1. Al2LiRh (space group Fm-3m, No. 225): r²SCAN G-modulus 65.7 GPa, modulus of elasticity in tension 169 GPa, Poisson ratio (ν) 0.28, density ρ 5.05 g/cc, hydrostatic bulk modulus 130 GPa, universal anisotropic index 2.0